When Pd2GeSi (P4/mmm) is calculated with DFT (PBE), the DOS within ~0.2 eV of EF is 0.499 states/eV per atom.
We ran DFT (PBEsol) on delta-AuSn (P63/mmc) (+2% uniaxial strain along [1-100]) and found that its DOS within ~0.2 eV of EF is 0.333 states/eV per atom, its ⟨vF⟩ is 11.24 10⁵ m/s, its E_strain is 0.938 meV per atom and its σ_uniaxial (tensile > 0) is 0.737 GPa.
We ran r2SCAN+rVV10 on SnPb2CGe2 (P3m1) and found that its DOS within ~0.2 eV of EF is 0.390 states/eV per atom.
When Ta3TiC4 (Pmmm) (-1.5% uniaxial strain along [010]) is calculated with DFT-LDA (remark: doubtful: the k-mesh, or the interpolation on it, may be too coarse), the DOS within ~0.2 eV of EF is 0.316 states/eV per atom.
When FeB-type YNi is calculated with rSCAN, the DOS within ~0.2 eV of EF is 0.700 states/eV per atom.
When SbBa3 (Fm-3m) is calculated with BLYP, the DOS within ~0.2 eV of EF is 1.501 states/eV per atom, the ⟨vF⟩ is 3.172 10⁵ m/s, the single-crystal elastic constant C11 is 8.44 GPa, the single-crystal elastic constant C12 is 16.28 GPa and the single-crystal elastic constant C44 is 4.92 GPa.
When NiAgCu4Al2 (R3m) (+1.6% strain along [11-20], no Poisson relaxation) is calculated with DFT (PBEsol), the DOS within ~0.2 eV of EF is 0.307 states/eV per atom, the E_strain is 2.236 meV per atom and the σ_uniaxial (tensile > 0) is 3.850 GPa.
We ran r2SCAN meta-GGA on WMoGe2Si2 (Cm) (+1.2% (010) biaxial strain) and found that its DOS within ~0.2 eV of EF is 0.113 states/eV per atom, its E_strain is 5.674 meV per atom and its avg. in-plane stress (+ = tension) is 5.312 GPa.
When HfVS4 (P-4m2) is calculated with DFT (PBE), the DOS within ~0.2 eV of EF is 0.531 states/eV per atom, the spin polarization P close to the Fermi level is 85.83 % and the largest atomic spin magnetic moment is 1.275 μB.
When BaReO3 (P63mc) (using the SrReO3 cell parameters) is calculated with vdW-DF-C09, the DOS within ~0.2 eV of EF is 0.424 states/eV per atom.
When double perovskite Ba2MgOsO6 (at 3 GPa) is calculated with DFT (PBEsol), the DOS within ~0.2 eV of EF is 0.494 states/eV per atom, the spin polarization P close to the Fermi level is 61.67 % and the largest atomic spin magnetic moment is 0.688 μB.
When Ge2Si2C (R3m) (-3% biaxial strain in the (0001) plane) is calculated with GFN1-xTB (tight binding), the DOS within ~0.2 eV of EF is 0.224 states/eV per atom, the E_strain is 18.15 meV per atom and the avg. in-plane stress (+ = tension) is -5.070 GPa.
When SnSi3Ge4 (Cm) (-1.5% biaxial strain in the (100) plane) is calculated with DFT (PBEsol), the DOS within ~0.2 eV of EF is 0.080 states/eV per atom, the E_strain is 5.946 meV per atom and the avg. in-plane stress (+ = tension) is -2.729 GPa.
When TaCrAlC (P63mc) is calculated with DFT (PBE), the DOS within ~0.2 eV of EF is 0.545 states/eV per atom.
We ran DFT-LDA on CoPdSi2 (P21) (-1.2% [100] uniaxial strain) and found that its DOS within ~0.2 eV of EF is 0.408 states/eV per atom, its E_strain is 0.910 meV per atom and its σ_uniaxial (tensile > 0) is -2.100 GPa.
When Nb3Co3SnGeSi2 (Pm) (-1% [100] uniaxial strain) is calculated with rev-vdW-DF2, the DOS within ~0.2 eV of EF is 0.816 states/eV per atom.